1. tetragonal ScRhIn₅ [P4/mmm, #123]: optB88-vdW DOS within ~0.4 eV of E_F 0.370 states/eV per atom
2. tetragonal Ta₂MoGa [P4/mmm, #123]: BEEF-vdW DOS within ~0.4 eV of E_F 0.598 states/eV per atom
3. Mg4Pd3 [R-3]: vdW-DF-cx (remark: doubtful) DOS within ~0.4 eV of E_F 0.389 states/eV per atom
4. monoclinic Al₃B₂As₅ [Cm, #8], neutral arsenic monovacancy (V(As)) (next to 1 B), supercell size: 30 atoms: HSE06 hybrid DFT theoretical maximum gap around the Fermi energy 0.268 eV, theoretical highest occupied to lowest unoccupied eigenvalue gap 0.268 eV, total spin moment per cell 1 μB, maximum spin magnetic moment on a single atom 0.123 μB
5. hexagonal Zr₂S [P6₃/mmc, #194]: GFN1-xTB (tight binding) DOS within ~0.4 eV of E_F 4.191 states/eV per atom
6. B2 SmTl (1 1 0), d_slab = 8.2 Å: DFT (PBEsol) work function 3.43 eV
7. Fe3AlSi2 [P4/mmm], Cr substituting for Fe (next to 4 Al, 6 Fe and 4 Si), 1 in 12: vdW-DF-cx DOS within ~0.4 eV of E_F 0.562 states/eV per atom, spin polarization near the Fermi level -8.63 %, total spin moment per cell 2.804 μB, maximum spin magnetic moment on a single atom 1.764 μB
8. monoclinic ordered MnP₀.₂₅Sb₀.₆₂₅As₀.₁₂₅ [Cm, #8]: DFT (PBEsol) magnetization M 0.93 μ_B/atom